Simulation summary

crystal	symmetry	functional	computed E_gap [eV]
CaSb₂Zr	R3̄m	r2SCAN+rVV10	0.00